## Mo10Ge3Si3 (Fmm2), -1.2% uniaxial strain along [100]
PBE results
maximum first-shell Si–neighbour separation r$_{max}$: 2.797 Å
⟨ε$_⊥$⟩: 0.307 %

## Ni4GeSi3 (P21), -1.5% biaxial strain in the (001) plane
PBEsol results
maximum first-shell Si–neighbour separation r$_{max}$: 2.729 Å
lattice strain Δd/d$_0$ of the (001) planes: 2.099 %

## titanium palladium silicide TiPdSi$_2$ (Pmc2$_1$)
PBE results
maximum first-shell Si–neighbour separation r$_{max}$: 2.912 Å

## TiPt3Si4 (Pm), -2.25% biaxial strain in the (001) plane
r2SCAN results
maximum first-shell Si–neighbour separation r$_{max}$: 2.748 Å
lattice strain Δd/d$_0$ of the (001) planes: 2.427 %

## yttrium ruthenium rhodium silicide YRu$_2$RhSi$_2$ (Cmmm)
PBEsol results
maximum first-shell Si–neighbour separation r$_{max}$: 2.414 Å

## cobalt nickel silicide Co$_3$Ni$_2$Si$_{10}$ (C2/m), +2% axial strain in the [001] direction
PBEsol results
maximum first-shell Si–neighbour separation r$_{max}$: 2.687 Å
⟨ε$_⊥$⟩: -0.489 %

## barium aluminum silicide BaAl$_2$Si$_2$ (Pnma), biaxial ε$_∥$ = -0.75%, (001) plane
PBE results
maximum first-shell Si–neighbour separation r$_{max}$: 2.572 Å

## ordered Hf$_{0.5}$Zr$_{2.5}$Ti$_2$Si$_3$ (Amm2), biaxial ε$_∥$ = +1%, (001) plane
PBE results
maximum first-shell Si–neighbour separation r$_{max}$: 3.137 Å
lattice strain Δd/d$_0$ of the (001) planes: -0.537 %

## ordered Sn$_{0.5}$Ge$_{0.25}$Si$_{0.25}$ (Pmm2), biaxial ε$_∥$ = +0.75%, (001) plane
PBEsol results
maximum first-shell Si–neighbour separation r$_{max}$: 2.605 Å
lattice strain Δd/d$_0$ of the (001) planes: -0.688 %

## ordered Ge$_{0.5}$Si$_{0.5}$O$_2$ (P2$_1$/c), biaxial ε$_∥$ = +1.2%, (010) plane
PBE results
maximum first-shell Si–neighbour separation r$_{max}$: 1.872 Å
lattice strain Δd/d$_0$ of the (010) planes: -1.151 %

## ordered Si$_{1.5}$Ge$_{0.5}$C (Imm2), biaxial ε$_∥$ = -3%, (001) plane
r2SCAN results
maximum first-shell Si–neighbour separation r$_{max}$: 1.911 Å
lattice strain Δd/d$_0$ of the (001) planes: 2.218 %

## tungsten titanium vanadium silicide WTi$_2$VSi$_4$ (Pmm2), biaxial ε$_∥$ = -1.5%, (001) plane
PBE results
maximum first-shell Si–neighbour separation r$_{max}$: 3.077 Å
lattice strain Δd/d$_0$ of the (001) planes: 1.888 %

## O2 Si1 (C2/c), +0.8% axial strain in the [001] direction
PBEsol results
maximum first-shell Si–neighbour separation r$_{max}$: 1.621 Å

## ordered Ge$_{0.2}$Si$_{0.8}$C (Cm), under 12 GPa pressure
PBE results
maximum first-shell Si–neighbour separation r$_{max}$: 1.878 Å
volume strain ε$_V$: -5.098 %

## Si4CGe3 (Amm2)
PBEsol results
maximum first-shell Si–neighbour separation r$_{max}$: 2.310 Å

## ordered Hf$_{0.5}$Zr$_{0.5}$VSi$_2$ (Pmm2), under 5 GPa pressure
r2SCAN results
maximum first-shell Si–neighbour separation r$_{max}$: 2.987 Å
volume strain ε$_V$: -3.162 %

## GeSi2O6 (C2), -1.2% uniaxial strain along [100]
PBE results
maximum first-shell Si–neighbour separation r$_{max}$: 1.637 Å
⟨ε$_⊥$⟩: 0.190 %

## ordered NiSi$_{0.25}$Ge$_{0.75}$ (Pmn2$_1$), -1.5% axial strain in the [001] direction
r2SCAN results
maximum first-shell Si–neighbour separation r$_{max}$: 2.400 Å
⟨ε$_⊥$⟩: 0.463 %

## tungsten molybdenum silicide W$_2$MoSi$_6$ (C222)
LDA results
maximum first-shell Si–neighbour separation r$_{max}$: 2.662 Å

## NbZrV2Si4 (Pmm2), at 12 GPa
r2SCAN results
maximum first-shell Si–neighbour separation r$_{max}$: 2.904 Å
volume strain ε$_V$: -6.658 %

## Sn3SiO8 (Pmmm)
PBE results
maximum first-shell Si–neighbour separation r$_{max}$: 1.948 Å

## platinum palladium silicide PtPdSi$_2$ (Pmc2$_1$), +0.75% axial strain in the [010] direction
PBE results
maximum first-shell Si–neighbour separation r$_{max}$: 2.842 Å
⟨ε$_⊥$⟩: -0.270 %

## Pt2PdNiSi4 (Pm), -1% biaxial strain in the (100) plane
PBEsol results
maximum first-shell Si–neighbour separation r$_{max}$: 2.698 Å
lattice strain Δd/d$_0$ of the (100) planes: 1.006 %

## ruthenium silicide Ru$_5$Si$_3$ (Pbam)
LDA results
maximum first-shell Si–neighbour separation r$_{max}$: 3.059 Å

## PdNiSi2 (P21), -0.75% uniaxial strain along [001]
PBEsol results
maximum first-shell Si–neighbour separation r$_{max}$: 3.058 Å

## Ge1 Nd1 Si1 (Imma), biaxial ε$_∥$ = -1.5%, (001) plane
PBE results
maximum first-shell Si–neighbour separation r$_{max}$: 2.472 Å
lattice strain Δd/d$_0$ of the (001) planes: 2.316 %

## Ge1 Ir1 Mo1 Si1 (Pmm2), under 9 GPa pressure
r2SCAN results
maximum first-shell Si–neighbour separation r$_{max}$: 3.044 Å
volume strain ε$_V$: -3.462 %

## ordered Ge$_{1.5}$Si$_{1.5}$N$_4$ (Pm), biaxial ε$_∥$ = +0.75%, (001) plane
r2SCAN results
maximum first-shell Si–neighbour separation r$_{max}$: 1.789 Å
lattice strain Δd/d$_0$ of the (001) planes: -0.569 %

## titanium silicide TiSi (Cmmm), +0.5% axial strain in the [001] direction
PBE results
maximum first-shell Si–neighbour separation r$_{max}$: 2.842 Å
⟨ε$_⊥$⟩: -0.214 %

## Ge3 Ni3 Pt1 Si1 (Pm), biaxial ε$_∥$ = -1%, (001) plane
PBEsol results
maximum first-shell Si–neighbour separation r$_{max}$: 2.422 Å
lattice strain Δd/d$_0$ of the (001) planes: 1.100 %

## TiTa2Si6 (C222)
PBE results
maximum first-shell Si–neighbour separation r$_{max}$: 2.848 Å

## C1 Si2 (C2/m), biaxial ε$_∥$ = -1.6%, (100) plane
PBE results
maximum first-shell Si–neighbour separation r$_{max}$: 1.933 Å
lattice strain Δd/d$_0$ of the (100) planes: 1.064 %